Calculated properties

r²SCAN+rVV10 gives initially bare Rh(111), after adsorbing 16.1 Br per nm² (0.75 nm² cell) (remark: a rebuilt layer, which a real surface needn't reach; r2SCAN+rVV10's magnetism here may be an artefact) a number of broken back bonds in the cell of 17.
r²SCAN+rVV10 predicts that O/Ir(100) with 10.2 O atoms nm⁻² adsorbed on the originally clean surface (1.18 nm^2 surface supercell) (remark: a rebuilt layer, which a real surface needn't reach) has a number of broken back bonds in the cell of 8.
r²SCAN+rVV10 predicts that F/Nb(110) with 9.8 F atoms nm⁻² adsorbed on the originally clean surface (0.92 nm^2 surface supercell) has a number of broken back bonds in the cell of 0.
r²SCAN+rVV10 predicts that (2×1)-reconstructed Ge(100) with one H on every dimer atom after H→Br exchange of 1.6 per nm² (1.28 nm^2 surface supercell) has a number of broken back bonds in the cell of 0.
r²SCAN+rVV10 gives 4H-SiC(000-1) with one H per top C atom, after an uptake of 12.2 O nm⁻² (0.98 nm^2 surface supercell) (remark: a rebuilt layer, which a real surface needn't reach; on the hexagonally stacked one of this polytype's two terraces) a number of broken back bonds in the cell of 70.
r²SCAN+rVV10 predicts that β-Si3N4(10-10) terminated by 4.5 NH2 and 4.5 NH per nm², after substitution of 4.5 NH2 per nm² by Cl (1.32 nm^2 surface supercell) has a number of broken back bonds in the cell of 0.
r²SCAN+rVV10 gives initially clean GaAs(110) with 4.4 adsorbed HBr molecules per nm² (1.35 nm^2 surface supercell) a number of broken back bonds in the cell of 0.
r²SCAN+rVV10 gives α-quartz SiO2(10-10) with 7.6 vicinal silanols per nm², after adsorbing 3.1 HCl per nm² (1.31 nm^2 surface supercell) a number of broken back bonds in the cell of 0.
r²SCAN+rVV10 predicts that hydroxylated α-Al2O3(1-102), with 4.1 terminal OH and 4.1 bridging OH per nm², after adsorbing 0.8 HF per nm² (1.22 nm^2 surface supercell) (remark: the starting surface has a lower form) has a number of broken back bonds in the cell of 0.
r²SCAN+rVV10 gives the tetragonal SrTiO3(001) surface with TiO2 termination, bare to begin with, plus 5.0 adsorbed HCl per nm² (1.21 nm^2 surface supercell) (remark: a rebuilt layer, which a real surface needn't reach) a number of broken back bonds in the cell of 6.
r²SCAN+rVV10 gives initially bare VN(100), after replacing 1.5 N per nm² by 3 Cl each (0.67 nm^2 surface supercell) (remark: its electronic state is in doubt) a number of broken back bonds in the cell of 0.
r²SCAN+rVV10 predicts that initially clean m-ZrO2(001) after O → 2 Br exchange at 2.8 O/nm² (rearranged structure) (1.07 nm^2 surface supercell) (remark: a rebuilt layer, which a real surface needn't reach) has a number of broken back bonds in the cell of 4.
r²SCAN+rVV10 gives initially bare InP(110), after adsorbing 10.9 Cl per nm² (1.47 nm² cell) (remark: a rebuilt layer, which a real surface needn't reach) a number of broken back bonds in the cell of 17.
r²SCAN+rVV10 gives initially bare rutile TiO2(110), after adsorbing 7.8 HBr per nm² (1.15 nm² cell) (remark: a rebuilt layer, which a real surface needn't reach; sensitive to the slab's thickness) a number of broken back bonds in the cell of 4.
r²SCAN+rVV10 predicts that initially bare rutile SnO2(110), after replacing 1.6 O per nm² by 2 F each (1.29 nm² cell) (remark: sensitive to the slab's thickness) has a number of broken back bonds in the cell of 0.
r²SCAN+rVV10 gives the reconstructed fluorinated wurtzite ZnO(10-10) surface bearing F, after adsorption of 3.0 HF molecules per nm² (1.34 nm^2 surface supercell) (remark: a rebuilt layer, which a real surface needn't reach) a number of broken back bonds in the cell of 23.
r²SCAN+rVV10 gives the NbN(100) surface carrying 1.3 adsorbed hydrogen atoms per nm², with no adsorbates beforehand (0.78 nm^2 surface supercell) a number of broken back bonds in the cell of 0.
r²SCAN+rVV10 gives the (010) face of orthorhombic NiSi (Pnma, b shortest), initially bare, with oxygen adsorbed at an areal density of 10.6 atoms nm⁻² (1.13 nm^2 surface supercell) (remark: a rebuilt layer, which a real surface needn't reach; the starting surface has a lower form) a number of broken back bonds in the cell of 35.
r²SCAN+rVV10 gives initially bare cubic TaN(100), after adsorbing 5.2 H per nm² (0.77 nm² cell) (remark: r2SCAN+rVV10's magnetism here may be an artefact; the slab may be too thin; the starting surface has a lower form) a number of broken back bonds in the cell of 0.